crystal & space group & system & theory & remark & work function [eV] \\
\hline
tantalum ruthenium germanide TaRu2Ge & I4/mmm & (100) surface, thickness t = 8.3 Å & r2SCAN+SOC & - & 4.54 \\
titanium molybdenum nitride TiMoN2 & P-3m1 & (10-10) surface, thickness t = 4.9 Å & PBEsol & - & 4.38 \\
BaPt2As & I-42d & (110) surface, 5.5 Å film & MS-B86bl & - & 3.72 \\
tungsten gallium aluminum germanide W3GaAl3Ge2 & C2 & (001) surface, thickness t = 20.0 Å & optPBE-vdW & - & 4.50 \\
ZrNb4Mn5 & P4/mmm & (101) surface, 9.0 Å film & PBEsol & - & 3.93 \\
beryllium hafnium silicide BeHfSi & P6_3/mmc & (11-20) surface, thickness t = 7.4 Å & r2SCAN & - & 4.68 \\
intermetallic Ti4MoBi & C2/m & (110) surface, thickness t = 12.9 Å & PBEsol & - & 3.95 \\
Pt5Al & P-62m & (10-10) surface, 16.6 Å film & TASK & - & 4.97 \\
BaScSn & P4/nmm & (100) surface, 9.9 Å film & EV93 & - & 2.67 \\
BaSrPtSi & R3m & (11-20) surface, 10.7 Å film & r2SCAN & - & 2.55 \\
GeSeTe & P3m1 & sheet, 4 ML & LDA & doubtful & 5.23 \\
GaAl2P2Sb & I-4m2 & (100) surface, 6.0 Å film & PBEsol & doubtful & 4.97 \\